DFT results

Task: estimate the ωB97M-V//ωB97X-D3(BJ) result for the gas-phase reaction Ru(C2H5)Cp(CO) + HOSiH2OSiH2OH → RuH(OSiH2OSiH2OH)(C2H5)Cp(CO) (second reactant: a molecular model of a pair of neighbouring silanols; surface modeled: silica) (remark: not checked against measurements; a proton relay through the neighboring OH wasn't searched, and can be far lower).
Answer: H(TS) − H(separated reactants) at 298 K on the singlet (S = 0) surface 72.1 kJ/mol

Q: What does r²SCAN give for interstitial Hf in monoclinic HfO2 in P21/c (net spin 1 μB at charge +3 and 0 μB at charge +2) (remark: such values missed their lab check)?
A: The emission FWHM at 0 K for electron capture in charge state +3 is 0.40 eV.